Compound & Space group & System & Functional & RPBE reaction energy for formation from the competing phases [meV/atom] \\
\hline
SrY$_{2}$Zr$_{6}$N$_{9}$ & C2/m, no. 12 & compare: mixture & RPBE against the same mixture relaxed again & 21 \\
Nb$_{13}$Co$_{11}$Ge$_{12}$ & Pm, no. 6 & compare: mixture & RPBE against the same mixture relaxed again & 89 \\
LaFe$_{2}$Ge$_{2}$ & I4/mmm, no. 139 & compare: mixture & RPBE against the same mixture relaxed again & 16 \\
AlCr$_{2}$N$_{3}$ & P$\bar{3}$m1, no. 164 & compare: mixture & RPBE against the same mixture & 71 \\
MoRe2B & Cmcm & compare: mixture & RPBE against the same mixture & -11 \\
Ta2Au6Al & C2/m & compare: mixture & RPBE against the same mixture relaxed again & 35 \\